DFT results

HBr/4H-SiC(11-20) at 3.7 HBr nm⁻², from the clean surface, in-plane supercell area: 1.07 nm2 by r2SCAN+rVV10 (remark: from a provisional projection) => arithmetic mean of the H-C ICOHP over added H atoms bonded to 1 C -8.00 eV, average H–C ICOBI of added H atoms coordinated to 1 C 0.87